Simulation summary

Task: estimate the r2SCAN result for CrZrVTe4 in Cm, monoclinic (remark: with spin-orbit coupling).
Answer: ΔE vs. competing phases 51 meV/atom

Task: estimate the the study of adsorption in HSE06+D4 (starting from r2SCAN's structures) result for the (100) face of Nb6InAl in Pm-3, cubic.
Answer: ΔE_H* (HSE06+D4) -1.18 eV

Task: estimate the r2SCAN result for Rb3AuSn4 in Pmmn, orthorhombic.
Answer: average volume per atom 39.8 Å³ per atom

Q: What does r2SCAN give for a boron interstitial defect in θ-copper dialuminide in I4/mcm, tetragonal?
A: The B binding energy (one added atom) is -1.04 eV, the change in cell volume induced by one extra boron atom is 8.3 Å³ and the change in the cell's net magnetic moment due to a single boron interstitial is 0.00 μB.

Task: estimate the HSE06 result for ScInSe2 in R-3m, rhombohedral.
Answer: computed bandgap 0.49 eV

Task: estimate the r2SCAN result for the (112) face of bismuth oxytelluride in I4/mmm, tetragonal.
Answer: E_vac − E_VBM 4.70 eV

Task: estimate the r2SCAN, from the Fermi surface result for U2ScNi9 in R3m.
Answer: average plasma frequency ω_p 1.83 eV

Task: estimate the the study of doping limits (r2SCAN, against HSE06's band edges) result for AgCdAlTe3 in C2221.
Answer: p-type pinning level E_pin − E_VBM 0.28 eV and n-type Fermi-level pinning position below the conduction band edge 0.58 eV